Computed values

compound, space group, theory, remark, result
Re1 S2 Se2 Ta1, "P3m1, #156", DFT-LDA, -, density of states within about 0.2 eV of the Fermi level 0.705 states/eV per atom
Ca1 Sn1 Zn1, "C2/m, #12", WC, -, formation energy -0.48 eV per atom
Cu3 Ge2 Si1 Ti3, "P6̄2m, #189", PET-OMat-S (machine-learned potential), -, volume 14.4 Å³ per atom
Pb1 S2 Se3 Zn4, "R3m, #160", HSE06 hybrid DFT, without LO-TO splitting, highest zone-center phonon 328 cm⁻¹